{"compound": "the reaction AlI3* → AlI2* + I* on Al/Ir-terminated IrAl(110) precovered with 9.8 F per nm²", "system": "1.02 nm² cell", "method": "r2SCAN+rVV10//rev-vdW-DF2", "remark": "the same calculation in rev-vdW-DF2 missed its lab check on clean surfaces' barriers; the layer has a lower arrangement that the search missed; the barrier may be too high, as the path starts above the reactants' lowest state; the saddle has no imaginary mode on a rigid slab; the surface itself rearranges; the layer rearranges into a higher form than its reference, and a lower one may exist; the search may have missed a lower arrangement of the layer; may include a further rebuilding of the surface", "transition-state energy referenced to the vapor-phase reactant [eV]": -3.61}
{"compound": "bare Mo(100) slab", "system": "recoil ejection of Mo from the surface, E_recoil = 6.766 eV, directed along the outward normal, on the topmost Mo (9 Mo–Mo bonds to the slab), A_cell = 0.79 nm², T = 0 K, single run", "method": "r2SCAN molecular dynamics", "potential energy gain after 15.36 fs [eV]": 1.15, "potential energy gain after 32.39 fs [eV]": 2.43, "potential energy gain after 48.56 fs [eV]": 3.36, "potential energy gain after 71.17 fs [eV]": 4.29, "potential energy gain after 98.31 fs [eV]": 5.05, "potential energy gain after 125.39 fs [eV]": 5.50}
{"compound": "ruthenium aluminide (RuAl)", "space_group": "Pm-3m", "system": "I interstitial, ground-state site, I source: HI, by-product: H2", "method": "r2SCAN+rVV10 on rescaled r2SCAN geometries", "remark": "not checked against measurements; the lowest interstitial has a host atom off its site, which may take a high barrier to reach; the small cell strains the interstitial, raising its energy", "solution energy E_sol excluding zero-point energy [eV]": 8.22, "solution energy with zero-point vibrational energy (ZPVE) evaluated at the r2SCAN level [eV]": 8.25}
{"compound": "Ga2O3 in the amorphous state", "system": "O atom (bonded to 3 Ga; 3.88 Å from the defect) at interstitial H (charge -1; as a hydroxyl; nearest metals Ga at 2.5 Å, Ga at 2.6 Å, Ga at 2.9 Å, Ga at 3.2 Å and Ga at 3.2 Å)", "method": "DFT (r2SCAN)", "remark": "such values missed their lab check; a learned potential made the glass; it may ionize in a larger cell; metals trap two of the electrons", "C_Q (e²qQ/h) of ¹⁷O [MHz]": 3.80, "electric field gradient asymmetry parameter": 0.57}
{"compound": "near-interface Ga dangling bond backed by three As, Al2O3 on In0.5Ga0.5As(110)", "system": "1.2 Å into the In0.5Ga0.5As from interface 1, the upper (110) face of In0.5Ga0.5As against Al2O3, total charge +1, reaction: Ga-H + H on an anion → bare Ga + H2", "method": "HSE06 + transition-state theory with a kT/h prefactor", "remark": "one path at one site in one model; an end point may not be fully relaxed; the products have a lower arrangement; not checked against measurements", "log10(k_reverse [s⁻¹]) at 125 °C, incl. ZPE": 10.5, "log10(k_reverse [s⁻¹]) at 400 °C, incl. ZPE": 11.7}
{"compound": "hydroxylated α-cristobalite SiO2(101) (single silanols, 4.9 OH/nm²)", "system": "band of the rock of CH3 bonded to Si (the highest in wavenumber of 3 such; 3 modes per cell) at the reacting site before the step O-SiMe3* + InMe3 → O-InMe2* + SiMe4 (earlier: SiMe3(NMe2) binds at O-H and loses NMe2 as HNMe2), supercell cross-section 1.6 nm²", "method": "r2SCAN+rVV10", "remark": "such values missed their lab check in r2SCAN+rVV10", "ω_harm (intensity-weighted mean) [cm⁻¹]": 857, "harmonic wavenumber after deuteration (H → D) [cm⁻¹]": 751}
{"compound": "MgO", "space_group": "Fm-3m", "system": "B on Mg's site next to F on O's site, charge +2, atom: B with 3 O at 1.40 to 1.41 Å and 3 Mg at 2.44 Å, part of the defect", "method": "r2SCAN ΔSCF", "remark": "such values missed their lab check, which had only other elements", "B 1s core-level binding energy shift relative to substitutional B on the Mg site in charge state +1 [eV]": 0.31, "initial-state B 1s binding-energy shift with respect to the B_Mg defect with charge +1 [eV]": 0.28, "final-state relaxation contribution to the B 1s BE shift (reference: B on the Mg sublattice at charge +1) [eV]": 0.03}
{"compound": "amorphous phase of In-Ga-Zn-O with 10:1:1 cation stoichiometry", "system": "O atom (bonded to 4 In; 2.88 Å from the defect) at an O vacancy (charge +2; the missing O was bonded to 2 In and 2 Zn; nearest metals Zn at 2.2 Å, In at 2.3 Å, In at 2.5 Å, Zn at 2.5 Å and In at 3.4 Å)", "method": "DFT (r2SCAN)", "remark": "not checked against measurements; a learned potential made the glass; without the cell's charged background, about 0.2 eV higher per unit of positive charge; with the core hole its sign may differ", "ΔEB(O 1s, initial state) with respect to the pristine-film O average [eV]": 0.58, "initial-state O 1s core-level shift (CLS) from the same atom's binding energy in the pristine structure [eV]": 0.25}
{"compound": "non-crystalline In-Ga oxide of metal composition In:Ga = 2:1", "system": "O atom (bonded to 1 In and 2 Ga; 3.01 Å from the defect) at interstitial H (charge +1; as a hydroxyl; nearest metals In at 2.5 Å, In at 2.6 Å, Ga at 2.6 Å, In at 3.0 Å and In at 3.3 Å)", "method": "LAK on r2SCAN geometries", "remark": "such values missed their lab check; a learned potential made the glass", "C_Q (e²qQ/h) of ¹⁷O [MHz]": 4.53}
{"compound": "ZrO2(001) (monoclinic, clean surface)", "system": "etch step *Zr + *OH + HBr(g) → *Zr-Br + H2O(g) (HBr turning OH into H2O; once the site has reacted with 1 HBr), supercell cross-section 1.07 nm²", "method": "r2SCAN+rVV10", "remark": "the path doesn't form the gaseous product; the surface is metastable, as it has a lower form", "change in the slab's outward dipole per simulation cell on going from the unreacted surface to the saddle point [e Å]": -0.16}
{"compound": "the reaction CH3C(O)CHC(CH2)O* → CH3CCHC(CH2)O* + O* on Al/Cu-terminated θ-CuAl2(101)", "method": "r2SCAN+rVV10//rev-vdW-DF2", "remark": "the same calculation in rev-vdW-DF2 missed its lab check", "forward barrier Ea,fwd, referenced to the adsorbed reactant [eV]": 0.48}
{"compound": "SiH3N(CH3)2* → N(CH3)2* + SiH3* over CoSi(100) terminated by Co and Si, acac precoverage 2.6 nm⁻²", "system": "1.56 nm² cell, acac: acetylacetonate", "method": "r2SCAN+rVV10//rev-vdW-DF2", "remark": "the same calculation in rev-vdW-DF2 missed its lab check on clean surfaces' barriers; the energy of spin polarization is rev-vdW-DF2's; only an estimate, as no saddle converged; the slab's lower magnetic state isn't used", "transition-state energy referenced to the vapor-phase reactant [eV]": 1.07}
{"compound": "Al(CH3)2Cl* → Al(CH3)Cl* + CH3* over NiAl(110) terminated by Al and Ni, acac precoverage 2.4 nm⁻²", "system": "1.64 nm² cell, acac: acetylacetonate", "method": "rev-vdW-DF2", "remark": "this method missed its lab check on clean surfaces' barriers; the saddle has no imaginary mode on a rigid slab; the clean surface's cell may differ in width", "ΔΔE_TS (covered − clean, each vs. gas phase) [eV]": 0.32}
{"compound": "bare W(100) slab", "system": "one impact of a neutral 25 eV He atom, normal incidence, impact parameters 1.21 Å and 1.58 Å to two topmost W atoms, T = 0 K, at maximum force on the projectile", "method": "RPBE on r2SCAN geometries", "remark": "not checked against measurements; one trajectory, not a mean", "system potential energy measured from that of the unperturbed target and the free projectile [eV]": 21.59}
{"compound": "a shorted capacitor of polar (Pca21) HfO2 (001) between Ti-ended TiN(111) electrodes", "system": "8 cation planes thick, rock-salt TiN strained to fit the film, abrupt single-domain model, polarization counted from cubic fluorite, with 1/2 O removed and 1/2 N added for each outermost cation at its top interface, polarized toward the top interface, at the interface that the polarization points toward", "method": "r2SCAN+rVV10", "remark": "not checked against measurements; the film reconstructed here", "max. height of film O above the film's terminating cation layer [Å]": 1.47}
{"compound": "(0001) surface of β-Si3N4 bearing 6.0 NH2 and 6.0 NH per square nanometer", "system": "band of the Si-N stretch of NH2 bonded to Si (mixed with the motion of the slab's own bonds; one mode per cell) at the reacting site after the step N-HfCl2(NH2)* + NH3 → N-HfCl(NH2)2* + HCl (earlier: HfCl4 binds at N-H and loses Cl as HCl, then NH3 replaces the grafted group's Cl with NH2, releasing HCl), supercell cross-section 1.5 nm²", "method": "r2SCAN+rVV10", "remark": "not checked against measurements; the product may have lower forms; less sure, as it couples to atoms that were held", "out-of-plane IR intensity per cell [km/mol]": 6.9}
{"compound": "ZnCu", "space_group": "Pm-3m", "system": "decohesion between adjacent (111) planes, fracture surfaces ending in Zn and Cu layers respectively, originally 0.84 Å apart", "method": "DFT (r2SCAN)", "areal density of broken bonds [per nm²]": 81.3, "elastic stiffness C′_33 (x′_3 along the plane normal) [GPa]": 283}
{"compound": "pristine (010) facet of Pnma NiSi (smallest lattice constant b)", "system": "C atom (in C3H9Si; bonded to 3 H and Si; one of 3 alike) of reacted SiMe3(NHSiMe3) (split into C3H9Si (on Si) and C3H10NSi (on Si)), at a coverage of 0.44/nm²", "method": "RPBE ΔSCF on r2SCAN+rVV10 geometries", "remark": "not checked against measurements; the thin slab distorts; the surface is metastable, as it has a lower form; other products may be lower", "core-level C 1s binding-energy shift (relative to C bonded to 3 H and Si in gaseous SiMe3(NHSiMe3), after adding the adsorbate-free surface's work function) [eV]": -1.02}
{"compound": "the reaction Ir(hfac)(CO)2* → Ir(hfac)(CO)* + CO* on Ir(111) precovered with 11.2 Al per nm²", "system": "1.61 nm² cell, hfac: hexafluoroacetylacetonate", "method": "r2SCAN+rVV10//rev-vdW-DF2", "remark": "the same calculation in rev-vdW-DF2 missed its lab check on clean surfaces' barriers; the surface itself rearranges; the search may have missed a lower arrangement of the layer", "transition-state energy referenced to the vapor-phase reactant [eV]": -5.54}
{"compound": "pentatitanium trisilicide (Ti5Si3)", "space_group": "P63/mcm", "system": "Ti lattice sites left vacant at random, 6.2 per 100 lattice sites, i.e. 10% of the Ti sublattice, ferromagnetic initialization", "method": "r2SCAN on PBEsol geometries", "remark": "some moments ended antiparallel, which may not be the lowest order; this functional tends to overestimate metals' moments; relaxed without spin", "average local moment magnitude [Bohr magnetons]": 0.03, "largest absolute magnetic moment on any atom [Bohr magnetons]": 0.47}
{"compound": "SiO2 on Si0.5Ge0.5(001) with the in-plane lattice parameter of the Si0.5Ge0.5 fixed to that of Si", "system": "Si dangling bond (backed by two Si and one Ge, a centre of the Pb family) near the interface, 0.9 Å into the Si0.5Ge0.5 from interface 1, total charge 0, reaction: Si-H + H2O → Si-OH + H2", "method": "RPBE", "remark": "one path at one site in one model; the reactants have a lower arrangement; not checked against measurements", "Ea,fwd [eV]": 1.24, "EFS − EIS [eV]": -0.50}
{"compound": "monoclinic HfO2", "space_group": "P21/c", "system": "F on O's site next to Zr on Hf's site, in its lowest form at each charge", "method": "DFT (r2SCAN)", "remark": "not checked against measurements", "lowest principal value of the elastic dipole tensor for q = +1, EF = E_VBM (positive = expansive) [eV]": -2.0, "intermediate principal double-force moment of the defect (elastic dipole, positive = expansive), charge +1, Fermi level at the top of the valence band [eV]": 2.1, "largest principal value of the elastic dipole tensor in charge state +1 with the Fermi level at the VBM (positive for lattice expansion) [eV]": 4.1}
{"compound": "amorphous phase of In-Ga-Zn-O with 1:3:6 cation stoichiometry", "system": "H atom (neighbours Ga at 1.57 Å (which has 3 O), Zn at 1.75 Å (4 O); nearest O at 2.31 and 2.47 Å) at an O vacancy with one H 4.2 Å away (charge -1; as H on metal; the missing O was bonded to 1 Ga and 3 Zn; the metals nearest to the vacant site are Zn at 1.4 Å, Zn at 1.4 Å, Zn at 1.6 Å, Zn at 3.4 Å and Zn at 3.4 Å)", "method": "HSE06 on r2SCAN geometries", "remark": "such values missed their lab check, which had only other elements; a learned potential made the glass; metals trap two of the electrons, and in HSE06 such forms are almost never as stable as charge +1", "quadrupolar coupling C_Q(²H) [MHz]": 0.098, "electric field gradient asymmetry parameter": 0.16}
{"compound": "diamond-cubic germanium", "system": "substitutional Tc atom, net magnetization 1 μB (q = 0), 0 μB (q = -1)", "method": "HISS", "remark": "such values missed their lab check", "free-to-bound emission linewidth at 0 K (electron capture in charge state 0) [eV]": 0.09, "0 K emission peak width (FWHM) for capture of a VBM hole by the -1 charge state [eV]": 0.09}